First-principles data

We ran rev-vdW-DF2 on a single N_Ru defect on a site 0.8 Å under the stepped (101̄5) surface of Ru (off-site relaxation of N) (remark: this method missed its lab check on pure metals; metastable, as a structure with a displaced host atom lies over 1 eV lower) and found that its energy change on replacing one ruthenium atom with nitrogen drawn from gaseous NH₃ less 3/2 H₂, the removed atom going to solid ruthenium is 1.93 eV and its solute segregation energy (zero at the corresponding site 3.9 Å deep, negative where this site is more stable) is -1.70 eV.
We ran r2SCAN+rVV10 on rescaled rev-vdW-DF2 geometries on C substituting for one Si atom at a depth of 0.6 Å in Si-terminated C54 TiSi₂(111) (indices refer to a cell with a < b < c) (remark: the same calculation in rev-vdW-DF2 missed its lab check on pure metals; the clean surface is partly reconstructed; a host atom moved far off its site) and found that its substitution energy of C for Si (C referenced to gas-phase CH₄ minus 2 H₂, Si to solid Si) is 2.50 eV and its solute segregation energy (zero at the corresponding site 4.4 Å deep, negative where this site is more stable) is -1.52 eV.
We ran BEEF-vdW on rescaled rev-vdW-DF2 geometries on W in place of one Si atom in the top plane of the Ru/Si-terminated CsCl-type RuSi(110) surface (remark: the same calculation in rev-vdW-DF2 missed its lab check on pure metals) and found that its ΔE_sub (W from W(s), Si to Si(s)) is 2.07 eV and its solute segregation energy (zero at the corresponding site 4.2 Å deep, negative where this site is more stable) is -0.06 eV.
We ran rev-vdW-DF2 on Al in place of one Co atom 2.1 Å below the Al/Co-terminated CoAl(110) surface (remark: this method missed its lab check on pure metals) and found that its substitution energy ΔE_sub (Al source: solid Al, Co sink: bulk ferromagnetic Co) is 0.90 eV and its solute segregation energy (zero at the corresponding site 4.1 Å deep, negative where this site is more stable) is -0.88 eV.
When a single Ti_Mo defect on a site 4.0 Å under the stepped (321) surface of Mo is calculated with r2SCAN+rVV10 on rescaled rev-vdW-DF2 geometries (remark: the same calculation in rev-vdW-DF2 missed its lab check on pure metals), the ΔE_sub (Ti from Ti(s), Mo to Mo(s)) is -0.87 eV.
When a single tin solute atom on a substitutional site 4.0 Å below the (110) surface of rhodium is calculated with RPBE on rescaled rev-vdW-DF2 geometries (remark: the same calculation in rev-vdW-DF2 missed its lab check on pure metals), the substitution energy referenced to solid α-Sn and solid Rh is -0.59 eV.
We ran BEEF-vdW on rescaled rev-vdW-DF2 geometries on Sb-substituted IrAl(110) (one Al replaced in the terminating Al/Ir plane) (remark: the same calculation in rev-vdW-DF2 missed its lab check on pure metals) and found that its energy change on replacing one aluminum atom with antimony drawn from gaseous SbH₃ less 3/2 H₂, the removed atom going to solid aluminum is -1.11 eV and its solute segregation energy (zero at the corresponding site 4.4 Å deep, negative where this site is more stable) is -3.50 eV.
We ran BEEF-vdW on rescaled rev-vdW-DF2 geometries on substitutional Ta on one Si site 4.4 Å below the Si-terminated (112) surface of tetragonal MoSi₂ (remark: the same calculation in rev-vdW-DF2 missed its lab check on pure metals) and found that its ΔE_sub (Ta from Ta(s), Si to Si(s)) is 1.60 eV.
When substitutional Mo at the Ni site 0.1 Å below the Ni/Si-terminated NiSi(010) surface (crystal axes b, a, c in order of increasing length) is calculated with rev-vdW-DF2 (remark: this method missed its lab check on pure metals), the substitution energy ΔE_sub (Mo source: solid Mo, Ni sink: bulk ferromagnetic Ni) is 1.39 eV and the solute segregation energy (zero at the corresponding site 5.0 Å deep, negative where this site is more stable) is -0.31 eV.
When a single copper solute atom on a substitutional site 1.8 Å below the (100) surface of iridium is calculated with rev-vdW-DF2 (remark: this method missed its lab check on pure metals; the real surface reconstructs, unlike this one), the ΔE_sub (Cu from Cu(s), Ir to Ir(s)) is 0.59 eV and the solute segregation energy (zero at the corresponding site 3.8 Å deep, negative where this site is more stable) is 0.06 eV.
When C in place of one W atom 4.4 Å below the W(110) surface (C relaxes off the site) is calculated with r2SCAN+rVV10 on rescaled rev-vdW-DF2 geometries (remark: the same calculation in rev-vdW-DF2 missed its lab check on pure metals), the substitution energy of C for W (C referenced to gas-phase CH₄ minus 2 H₂, W to solid W) is 4.72 eV.
We ran RPBE on rescaled rev-vdW-DF2 geometries on the O_Ni defect 2.1 Å beneath the Al/Ni-terminated (110) surface of NiAl (off-site relaxation of O) (remark: the same calculation in rev-vdW-DF2 missed its lab check on pure metals; metastable, as the impurity lies lower away from the site) and found that its E_sub (O vs. H₂O(g) − H₂(g), Ni vs. FM solid Ni) is 1.66 eV and its solute segregation energy (zero at the corresponding site 4.2 Å deep, negative where this site is more stable) is -0.05 eV.
We ran BEEF-vdW on rescaled rev-vdW-DF2 geometries on substitutional Ta at a top-layer Si site of the Si-terminated CoSi₂(111) surface (off-site relaxation of Ta) (remark: the same calculation in rev-vdW-DF2 missed its lab check on pure metals; the thin clean slab is slightly more stable with its upper planes slid) and found that its ΔE_sub (Ta from Ta(s), Si to Si(s)) is 0.70 eV and its solute segregation energy (zero at the corresponding site 6.1 Å deep, negative where this site is more stable) is 0.13 eV.
When Ag substituting for one Si atom at a depth of 4.1 Å in Si-terminated NbSi₂(101̄2) is calculated with RPBE on rescaled rev-vdW-DF2 geometries (remark: the same calculation in rev-vdW-DF2 missed its lab check on pure metals), the ΔE_sub (Ag from Ag(s), Si to Si(s)) is 2.49 eV.
When substitutional I at a top-layer Si site of the Si-terminated NiSi₂(111) surface (off-site relaxation of I) is calculated with BEEF-vdW on rescaled rev-vdW-DF2 geometries (remark: the same calculation in rev-vdW-DF2 missed its lab check on pure metals), the E_f(I_Si) vs. HI(g) − 0.5 H₂(g) and solid Si is -0.47 eV and the solute segregation energy (zero at the corresponding site 4.6 Å deep, negative where this site is more stable) is -4.51 eV.
We ran rev-vdW-DF2 on N in place of one Al atom 2.7 Å below the Al-terminated γ-TiAl(110) surface (indices of the four-atom cell, N relaxes off the site) (remark: this method missed its lab check on pure metals; metastable, as a structure with a displaced host atom lies lower) and found that its energy change on replacing one aluminum atom with nitrogen drawn from gaseous NH₃ less 3/2 H₂, the removed atom going to solid aluminum is 0.54 eV and its solute segregation energy (zero at the corresponding site 5.5 Å deep, negative where this site is more stable) is -0.14 eV.
We ran BEEF-vdW on rescaled rev-vdW-DF2 geometries on substitutional Mo at the Al site 4.9 Å below the Al/Sc-terminated Al₃Sc(111) surface (remark: the same calculation in rev-vdW-DF2 missed its lab check on pure metals) and found that its ΔE_sub (Mo from Mo(s), Al to Al(s)) is 1.00 eV.
We ran BEEF-vdW on rescaled rev-vdW-DF2 geometries on a single bromine solute atom on a substitutional site 1.8 Å below the (100) surface of copper (remark: the same calculation in rev-vdW-DF2 missed its lab check on pure metals; metastable, as the impurity lies over 1 eV lower away from the site) and found that its E_f(Br_Cu) vs. HBr(g) − 0.5 H₂(g) and solid Cu is 2.28 eV and its solute segregation energy (zero at the corresponding site 5.4 Å deep, negative where this site is more stable) is 0.12 eV.
When N substituting for one Si atom at a depth of 5.1 Å in Si-terminated PtSi(011) (nitrogen atom shifts off its nominal site on relaxing, crystal axes b < a < c) is calculated with r2SCAN+rVV10 on rescaled rev-vdW-DF2 geometries (remark: the same calculation in rev-vdW-DF2 missed its lab check on pure metals; a whole plane shifted sideways, so it may depend on the slab's size), the energy change on replacing one silicon atom with nitrogen drawn from gaseous NH₃ less 3/2 H₂, the removed atom going to solid silicon is 3.47 eV.
We ran r2SCAN+rVV10 on rescaled rev-vdW-DF2 geometries on one nickel atom incorporated on the tungsten sublattice of tetragonal WSi₂ at 5.1 Å below the silicon-terminated (112) face (remark: the same calculation in rev-vdW-DF2 missed its lab check on pure metals) and found that its substitution energy relative to bulk W and ferromagnetic bulk Ni is 1.58 eV.
When P in place of one Rh atom 0.8 Å below the Si-terminated MnP-type RhSi(011) surface (axes b < a < c, P relaxes off the site) is calculated with r2SCAN+rVV10 on rescaled rev-vdW-DF2 geometries (remark: the same calculation in rev-vdW-DF2 missed its lab check on pure metals; metastable, as the impurity lies lower away from the site), the energy change on replacing one rhodium atom with phosphorus drawn from gaseous PH₃ less 3/2 H₂, the removed atom going to solid rhodium is 1.74 eV.